According to B3LYP-D4/C-PCM, ScF2(H2O)-NHSc(OH)2(H2O) in water (starting structure, before any attack on the bond at the dash) has a Sc–N distance to the leaving group of 2.152 Å.